r2SCAN run on O3≡Ge• dangling bond near the GeO2/Ge(001) interface, 3.7 Å into the amorphous GeO2 from interface 2, total charge 0, reaction: Ge• + NH3 → Ge-NH2 + H (remark: one path at one site in one model; the bonds that change differ from those named; an end point may not be fully relaxed; the end is hardly a minimum; the products have a lower arrangement; not checked against measurements) finished: energy of the final state relative to the neutral dangling bond alone and NH3 in the gas = 1.18 eV
RPBE run on unsaturated Si bond with three Si back-bonds near the SiO2/Si0.75Ge0.25(001) interface, Si0.75Ge0.25 being strained to Si, 0.8 Å into the Si0.75Ge0.25 from interface 2, total charge 0, reaction: Si• + NH3 → Si-NH2 + H (remark: one path at one site in one model; the bonds that change differ from those named; the released atom ends up bonded, not free; the products have a lower arrangement; not checked against measurements) finished: energy of the final state relative to the neutral dangling bond alone and NH3 in the gas = 1.20 eV